Calculated properties

At the r2SCAN meta-GGA level, a (10-11) slab of AlB2-type B2Sc (17.1 Å thick film) shows a work function Φ of 3.76 eV. Measurements on B2Sc (P6/mmm) find a work function of 2.9 eV (298 K).

At the r2SCAN+rVV10 level, a (11-20) slab of AsNiPZr2 in P6_3/mmc (7.6 Å thick film) shows a work function Φ of 4.05 eV.

According to DFT (PBEsol), the (11-20) surface of ScPo in P63/mmc (6.0 Å film) has a work function Φ of 3.47 eV.

At the HSE03 level, a sheet of Nb3S4 in P-3m1 (1 layer) shows a work function Φ of 5.80 eV.

At the HSE12s level, a (11-20) slab of Ga3InLa4 in R-3m (8.0 Å thick film) (remark: doubtful: the cell's symmetry or starting geometry may have kept it from a lower structure) shows a work function Φ of 3.29 eV.

At the BEEF-vdW level, the (110) surface of NbCo2Ga in Fm-3m (8.3 Å film) (remark: doubtful) shows a work function Φ of 4.59 eV.

According to r2SCAN meta-GGA, the (11-20) surface of YNiAl4Ge2 in R-3m (4.1 Å film) has a work function Φ of 4.02 eV.

At the r2SCAN meta-GGA level, a (11-20) film of AgZnGa (about 9 Å thick, with Cu for the outermost Ag) shows a work function Φ of 4.36 eV.

According to HSE03, a (010) slab of Ir7Rh3 in C2/m (3.8 Å thick film) has a work function Φ of 5.65 eV.

According to HSE06 hybrid DFT, a (110) slab of CuNi2W in P4/mmm (7.5 Å thick film) has a work function Φ of 4.51 eV.

At the DFT (PBEsol) level, a (11-20) slab of GaNiPtSc in P-6m2 (10.4 Å thick film) shows a work function Φ of 4.32 eV.

At the DFT (PBEsol) level, a (10-10) slab of Ni3Ta2Zn in P6_3/mmc (4.2 Å thick film) shows a work function Φ of 4.27 eV.

According to HSE12s, a 2D form of Ge6InTe8 in R-3 (N = 2 layers) has a work function Φ of 5.23 eV.

According to DFT-LDA, a (11-20) slab of GeNiSr2 in R3m (10.5 Å thick film) has a work function Φ of 3.02 eV.

According to vdW-DF-cx, a (11-20) slab of BaGa4Pd2Rh in R-3m (8.5 Å thick film) has a work function Φ of 3.51 eV.

At the HSE12s level, a (001) slab of BaRh4Sn6 in I-42m (9.6 Å thick film) shows a work function Φ of 4.35 eV.